[r2SCAN shifted to the HSE06 gap] orthorhombic P₄ON₆ (Pnnm): static index of refraction (electronic only) = 1.81, electronic contribution to the dielectric constant = 3.28, 589 nm refractive index = 1.84, double refraction at long wavelengths = 0.104, birefringence at 589 nm = 0.110, Abbe number = 47